Formula & Space group & Case & Theory & Remark & Result \\
\hline
clean Mo(110) surface & - & C atom (in C5H15N2Si; bonded to 3 H and N; C-N 1.47 Å; one of 2 alike) of reacted SiMe2(NMe2)2 (split into C5H15N2Si (on Mo) and CH3 (on Mo)), coverage 0.89 per nm² & r2SCAN ΔSCF on r2SCAN+rVV10 geometries & its lab check passed, but had no case like this; other products may be lower & core-level C 1s binding energy (from the Fermi level, calibrated to one measured line) 285.76 eV \\
Al$_{4}$Ca & I4/mmm, No. 139 & V$_{Ca}$ & r²SCAN & - & relaxation volume (180-site supercell) -2.9 Å³; distance from the vacant site to the nearest Al atom 3.26 Å \\
reaction of [Zn(H$_{2}$O)$_{6}$]²⁺ with NCS⁻ in water to give [Zn(NCS)(H$_{2}$O)$_{5}$]⁺ and H$_{2}$O & - & ligand, in any protonation state: thiocyanate & LC-ωPBE-D3(BJ)/SMD//B3LYP-D4 with no outer waters & the same calculation in ωB97M-V/SMD missed its lab check; the method's mean absolute error on like measurements is 8.8 log units & log10 of the binding constant at 25 °C 6.0 \\
otherwise hydrogen-terminated Ge(110) surface & - & band of the antisymmetric deformation of SiH3 bonded to Ge (2 modes per cell) at the reacting site after the step SiH4(g) → SiH3* + H* (at two bonded surface atoms (bare Ge and bare Ge)), 1.4 nm² cell & r2SCAN+rVV10 & the product may have lower forms & harmonic wavenumber (intensity-weighted mean) 934 cm-1; harmonic wavenumber with D in place of H 670 cm-1 \\
ZnS & P63mc & slip by 1/3[-12-10] on (10-10), between atomic planes 2.20 Å apart & PBEsol on r2SCAN geometries & not checked against measurements & unstable stacking fault energy (relaxed only along the normal) 911 mJ/m² \\
hydroxylated monoclinic ZrO2(-111), with 4.5 bridging OH per nm², carrying the product of O-H* + RuCp2 → O-Ru(C5H5)* + CpH & - & H2 adsorbed, 1.33 nm² cell & rev-vdW-DF2//r2SCAN+rVV10 & not checked against measurements; the precursor's own reaction is doubtful & molecular adsorption energy (negative if bound) -0.05 eV \\
non-crystalline In–Ga–Zn oxide with [In]:[Ga]:[Zn] = 2:1:3 & - & Zn atom (bonded to 4 O; 3.08 Å from the defect) at interstitial H (charge -1; as H on metal; nearest metals In at 1.7 Å, Ga at 2.6 Å, Zn at 2.7 Å, Ga at 2.8 Å and Zn at 3.1 Å) & HSE06 on r2SCAN geometries & such values missed their lab check; a learned potential made the glass; usually not the lowest form at this charge; includes a lasting rearrangement of the glass & quadrupole coupling C_Q of ⁶⁷Zn 29.2 MHz \\
hydrogenated amorphous silicon nitride (SiN:H) with 20% H (modelled as Si44N62H26) & - & reaction Si-N + CH3OH → Si-OCH3 + H-N of one molecule with one Si-N bond, at one 1.74 Å bond picked as typical, with the attacked Si bonded to 1 H and 3 N, and the leaving N to 3 Si at angles of 111° and 126° to the bond, with the molecule beside it, before it reacts & r2SCAN+rVV10 & the glass is a bond-switching model & distance from the attacked Si to the leaving N 1.73 Å; distance from the attacked Si to the molecule's O 4.38 Å; distance from the molecule's O to the transferred H 0.98 Å; distance from the leaving N to the transferred H 5.13 Å \\
cristobalite-like germanium diselenide & I$\bar{4}$2d, No. 122 & Ru$_{i}$ & r2SCAN+rVV10 & this charge state isn't settled & distance from the Ru atom to its nearest neighbour, Se (charge +2) 2.48 Å; distance from the Ru atom to its nearest neighbour, Ge (charge 0) 2.33 Å; distance from the Ru atom to its nearest neighbour, Ge (charge -2) 2.35 Å; distance from the Ru atom to its nearest neighbour, Ge (charge -3) 2.37 Å; distance from the Ru atom to its nearest neighbour, Ge (charge -4) 2.33 Å \\
AlN(10-10), with one OH on each top Al and one H on each top N & - & surface O atom (bonded to Al, and to Si of the adsorbate; level with the adsorbate-free surface's top heavy atom) beside the adsorbed product of the step O-H* + SiMe3(NMe2) → O-SiMe3* + HNMe2, coverage 1.08 per nm² & PBEsol ΔSCF on r2SCAN+rVV10 geometries & its lab check passed, but had no case like this; the surface is metastable, as it has a lower form; the product may have lower forms & core-level O 1s binding energy (from the vacuum level of the adsorbate-free surface, calibrated to one measured line) 535.68 eV \\
gaseous WF6(NMe3) & - & name: hexafluoro(trimethylamine)tungsten & ωB97X-D3(BJ) & - & Hirshfeld charge on the W atom 0.91 e; Hirshfeld charge on each F atom -0.19 e; Hirshfeld charge on the trimethylamine ligand 0.24 e \\
isolated system of one neutral chlorine atom and one neutral iron atom & - & lowest electronic state found & scalar-relativistic r2SCAN & - & energy of the next electron configuration found above the lowest (0.7 Å apart) 0.87 eV; energy of the next electron configuration found above the lowest (0.9 Å apart) 0.82 eV; energy of the next electron configuration found above the lowest (1 Å apart) 0.86 eV; energy of the next electron configuration found above the lowest (1.1 Å apart) 0.26 eV; energy of the next electron configuration found above the lowest (1.4 Å apart) 1 eV; energy of the next electron configuration found above the lowest (1.5 Å apart) 0.80 eV \\
zinc oxide & - & (V$_{Zn}$ + Si$_{Zn}$) complex, charge +1, spin 1/2, about C1 symmetry, nucleus: Zn with 4 O at 1.94 to 2.00 Å, 2.0 Å from the atom with the most spin, the higher in isotropic coupling's size of 2 such & r2SCAN on HSE06 geometries & the isotropic part lacks core polarization & isotropic ⁶⁷Zn hyperfine coupling a -20.2 MHz; axial ⁶⁷Zn hyperfine coupling b (A∥ = a + 2b) -2.39 MHz \\
gas-phase reaction Al(CH3CH(CH2)CH3)2(EtCp) → AlH(CH3CH(CH2)CH3)(EtCp) + CH3C(CH2)CH3 & - & - & PBE0-D3(BJ) & - & magnitude of the transition state's imaginary frequency 585 cm-1; C-H distance in the transition state (breaking bond) 1.756 Å; Al-C distance in the transition state (breaking bond) 2.129 Å; Al-H distance in the transition state (forming bond) 1.67 Å \\
LuIrSi & Pnma, No. 62 & r2SCAN structure, axes b < a < c & HSE06 & - & mean Fermi velocity 3.84 ×10⁵ m/s \\
non-crystalline In–Ga–Zn oxide with [In]:[Ga]:[Zn] = 1:1:2 & - & Zn atom (bonded to 4 O; 3.77 Å from the defect) at an O vacancy (charge +2; the missing O was bonded to 2 Ga and 1 Zn; nearest metals Ga at 2.1 Å, Zn at 2.4 Å, Zn at 3.1 Å, Ga at 3.2 Å and Zn at 3.5 Å) & r²SCAN & such values missed their lab check; a learned potential made the glass & quadrupole coupling C_Q of ⁶⁷Zn 14.4 MHz; field-gradient asymmetry η 0.86 \\
CF2 adsorbed on bare rutile SnO2(110) & - & coverage 0.78 per nm², intact & r2SCAN+rVV10 & not checked against measurements; electrons probably enter the slab's conduction band, so it's sensitive to the cell and method; a lower structure may have been missed; depends on the slab's thickness; a bond of the surface opens & adsorption energy (negative if bound) -2.95 eV \\
bare W(110) & - & tetrakis(dimethylamido)zirconium adsorbed on a full inhibitor layer of aniline (bound by aniline → C6H6N* + ½ H2; 2.0 per nm²), less one molecule per cell,, 1.48 nm² cell & r2SCAN+rVV10 & not checked against measurements & molecular adsorption energy (negative if bound) -2.67 eV \\
H$_{2}$O adsorbed on hydroxylated α-Al$_{2}$O$_{3}$(1$\bar{1}$02), with 4.1 terminal OH and 4.1 bridging OH per nm² & - & coverage 0.82 per nm², intact & ωB97M-V//r2SCAN+rVV10 & not checked against measurements & adsorption energy (negative if bound) -2.01 eV \\
amorphous HfO2 with 6.7 OH per nm² & - & reaction O-H* + WF6 → O-WF5* + HF, 1.19 nm² cell & optB88-vdW//r2SCAN+rVV10 & r2SCAN+rVV10 missed its lab check on barriers; a higher saddle may lie on the way; a lower path may exist; includes a rearrangement of the surface; one patch of a glass that a learned potential made & activation barrier (from the adsorbed state) 1.08 eV \\
non-crystalline TiO$_{2}$ with 4.1 surface OH groups per square nanometer & - & bis(ethylcyclopentadienyl)ruthenium adsorbed on a full inhibitor layer of bis(dimethylamino)dimethylsilane (bound by SiMe2(NMe2)2 + H* → SiC4H12N* + C2H7N; 2.0 per nm²), 1.46 nm² cell, gas at 10 Pa & transition-state theory on HSE06-D3(BJ)//r2SCAN+rVV10 & not checked against measurements; one patch of a glass that a learned potential made; with estimated vibrations & log10 of the equilibrium fractional coverage by the intact molecule, ignoring reactions (250 °C) -6.6 \\
SrAu$_{2}$Sn$_{2}$ & P4/nmm, No. 129 & r2SCAN structure & HSE06 + Boltzmann transport with a constant mean free path & the same calculation in r2SCAN missed its lab check & ordinary weak-field Hall coefficient at 295 K (negative if electron-like) (field along a) 4.90 ×10⁻¹⁰ m³/C; ordinary weak-field Hall coefficient at 295 K (negative if electron-like) (field along c) -0.962 ×10⁻¹⁰ m³/C; ordinary weak-field Hall coefficient at 295 K (negative if electron-like) (averaged over directions) 2.95 ×10⁻¹⁰ m³/C \\
Ti–O bond cleavage in TiF$_{3}$-OTi(OH)$_{3}$ (a cluster model of TiO$_{2}$) by HF$_{2}$⁻ in aqueous solution & - & 3 further explicit waters, etchant at 1 mol/L, a path on which the metal first binds the new group & ωB97M-V/SMD//B3LYP-D4 & this method missed its lab check; includes the metal's uptake of water; the metal may hold too few waters; forms with a further bridge, which can be much lower, were left out & electronic energy of the reactant complex relative to the separated reactants -106.7 kJ/mol; electronic energy of the first transition state relative to the separated reactants (Ti-F forms and H transfer) -78.2 kJ/mol; electronic energy of the first intermediate relative to the separated reactants (with the bond whole and a new group other than water on the metal) -121.0 kJ/mol; electronic energy of the second transition state relative to the separated reactants (Ti-F forms and H transfer) -108.4 kJ/mol; electronic energy of the second intermediate relative to the separated reactants (with the bond whole and a new group other than water on the metal) -149.2 kJ/mol; electronic energy of the third transition state relative to the separated reactants (H transfer) -131.3 kJ/mol \\
monoclinic arsenic triselenide & P2$_{1}$/c, No. 14 & C$_{As}$, on the 4e site with 3 Se neighbours at a mean 2.42 Å, with the pure elements as reservoirs & r2SCAN+rVV10 with HSE06 band edges & not checked against measurements & formation energy with Fermi level in mid gap 3.16 eV; most stable charge with Fermi level in mid gap 0.00 e \\
gas-phase reaction RhCl(cod) → Rh(cod) + Cl & - & cod: 1,5-cyclooctadiene & a collision-limit estimate on PBE0-D3(BJ) & not checked against measurements & log10 of an upper bound on the high-pressure rate constant in s⁻¹ (200 °C) -26.9; log10 of an upper bound on the high-pressure rate constant in s⁻¹ (300 °C) -19.2; log10 of an upper bound on the high-pressure rate constant in s⁻¹ (400 °C) -13.8 \\
the reaction Si2H6* + F* → SiH3SiH2* + HF* on Si-terminated hexagonal MoSi2(10-11) & - & - & harmonic transition-state theory on RPBE//rev-vdW-DF2 & - & log10 of the forward rate constant in s⁻¹ (200 °C, per site at unit coverages) -5.3; log10 of the forward rate constant in s⁻¹ (300 °C, per site at unit coverages) -2.3; log10 of the forward rate constant in s⁻¹ (400 °C, per site at unit coverages) -0.1 \\
H$_{2}$ on Pt(111) & - & - & rev-vdW-DF2 & - & H-H bond length within the adsorbate 0.76 Å \\
alpha-quartz silica & - & (O$_{i}$ + C$_{Si}$) complex, in its lowest form at each charge & HSE06 & the supercell may bias an open shell's anisotropy; not checked against measurements & slope of the formation energy with tensile biaxial strain in the (001) plane (charge +1, Fermi level at the valence band top) 33 meV/%; slope of the formation energy with tensile strain under uniaxial stress along [100] (charge +1, Fermi level at the valence band top, minimum over orientations) -16 meV/%; slope of the formation energy with tensile strain under uniaxial stress along [100] (charge +1, Fermi level at the valence band top, maximum over orientations) 69 meV/% \\
attack of F⁻ in water that cleaves the Si–N bond at the Si(OH)-NH corner of a Si$_{4}$(NH)$_{6}$ cage (a model of silicon nitride with the other corners H-capped) & - & 3 further explicit waters, etchant at 1 mol/L, associative path & r2SCAN-D4/SMD//B3LYP-D4 & this method missed its lab check; the change with temperature is unreliable; ωB97M-V's Si-N barriers are far below those from measured etch rates & log10 of the Eyring rate per bond in s⁻¹ (80 °C, 1 mol/L of etchant) 4.8 \\
rutile-phase TiO$_{2}$ containing 1 Pb in place of Ti and 1 vacant O site per 8 formula units & - & lowest arrangement found, stress-free, space group Cm, the ideal rutile cell's axes a ≤ b & PBEsol on r2SCAN+rVV10 geometries & this method missed its lab check; the rutile cell is partly reconstructed & optical permittivity along a 6.67; optical permittivity along b 6.67; optical permittivity along c 7.33 \\
amorphous Ga-Zn oxide (Ga:Zn = 2:1) & - & O atom (bonded to 3 Zn; to 1 Ga and 3 Zn without the defect; 2.40 Å from the defect) at an O vacancy (charge +2; the missing O was bonded to 2 Ga and 2 Zn; nearest metals Ga at 1.8 Å, Zn at 2.3 Å, Zn at 2.6 Å, Ga at 2.6 Å and Zn at 3.0 Å) & LAK on r2SCAN geometries & such values missed their lab check; a learned potential made the glass; includes a lasting rearrangement of the glass & quadrupole coupling C_Q of ¹⁷O 4.80 MHz \\
atomic N adsorbed on a free monolayer of h-BN & - & coverage 0.74 per nm² & HSE06-D3//r2SCAN+rVV10 & not checked against measurements & adsorption energy (negative if bound) -0.25 eV; adsorption energy (against half a free N2 molecule) 4.65 eV \\